## CdZnTe₂ [#8], point defect Hg_Cd (site 3 of 4), 25% Hg
HSE06 results
lattice constant a: 16.70 Å
lattice constant b: 4.473 Å
lattice constant c: 15.54 Å
mean distance from the doped site to its 4 nearest neighbours: 2.826 Å
change in volume per atom: -0.023 %

## CaHf₄Zn₅ [#123]
r2SCAN results
lattice constant a: 3.335 Å
lattice constant c: 16.77 Å
density: 9.624 g/cm³
mean distance to the nearest neighbour: 2.853 Å
shortest distance between two atoms: 2.789 Å

## La2Au3GaAl4 [P-4m2], Sn substituting for Al (site 2 of 3), 25% Sn
PBEsol results
lattice constant a: 4.369 Å
lattice constant c: 10.99 Å
mean distance from the doped site to its 4 nearest neighbours: 2.710 Å
change in volume per atom: 3.784 %

## IrCo₁₀Ni₃ [#156], point defect Cu_Ni (site 1 of 3), 16.7% Cu
PBEsol results
lattice constant a: 2.504 Å
lattice constant c: 27.95 Å
mean distance from the doped site to its 12 nearest neighbours: 2.514 Å
change in volume per atom: 0.276 %

## FrRhF₆ [#148], point defect O_F, 1 in 18
r2SCAN results
lattice constant a: 7.899 Å
lattice constant c: 8.103 Å
mean distance from the doped site to its nearest neighbour: 1.759 Å
change in volume per atom: -0.031 %

## chalcopyrite-type CuPN₂, point defect Pt_P, 6.25% Pt
r2SCAN results
lattice constant a: 4.468 Å
lattice constant c: 7.816 Å
mean distance from the doped site to its 4 nearest neighbours: 2.002 Å
change in volume per atom: 1.954 %

## Pb₃Sn₃S₂Se₄ [#164]
r2SCAN results
lattice constant a: 4.265 Å
lattice constant c: 20.93 Å

## ScHf₄Zn₅ [#123]
r2SCAN results
lattice constant a: 3.276 Å
lattice constant c: 16.56 Å